Simulation summary

formula	case	functional	remark	energy relative to the polar orthorhombic Pca2_1 phase [meV per formula unit]
antipolar orthorhombic (Pbca) Hf0.25Zr0.75O2 with Ce on 3.12% of the cation sites	stress-free, one quasi-random Zr24Hf7CeO64 cell	HSE06 on r2SCAN+rVV10 geometries	not checked against measurements	-7.5
antipolar orthorhombic (Pbca) HfO2	stress-free	r2SCAN+rVV10	not checked against measurements	-19.8
antipolar Pbca phase of ZrO₂ with Er substituted on 18.8% of the cation sites and 4.69% of the O sites vacant for charge compensation	relaxed lattice parameters and positions (zero stress), one Zr₂₆Er₆O₆₁ SQS, no configurational averaging	PBEsol	not checked against measurements; the polar phase is strongly distorted; a more distorted form of the stress-free polar phase is lower; the antipolar phase is strongly distorted; a more distorted form of the stress-free antipolar phase is lower	-7.0
antipolar Pbca phase of Hf₀.₅Zr₀.₅O₂ with Mn substituted on 9.38% of the cation sites and 4.69% of the O sites vacant for charge compensation	relaxed lattice parameters and positions (zero stress), one Zr₁₅Hf₁₄Mn₃O₆₁ SQS, no configurational averaging	r2SCAN+rVV10	not checked against measurements	-15.8